Simulation summary

Crystal  Symmetry  System  Theory  Result  lab value
hexagonal perovskite Ba5Nb4O15  -  calcium incorporated on the niobium sublattice (3-fold site), 1 in every 4 substituted  hybrid DFT (HSE06)  calculated maximum gap around the Fermi energy 2.215 eV; calculated energy gap between occupied and unoccupied states 2.215 eV; net magnetic moment of the simulation cell (spin only) 3 μ_B; largest atomic spin magnetic moment 0.970 μ_B  undoped Ba5Nb4O15 (layered perovskite, P-3m1): band gap = 3.85 eV
CaMg2Cu2  C2/m  (010) surface, 8.1 Å film  DFT (r2SCAN)  calculated electronic band gap 0.00 eV  -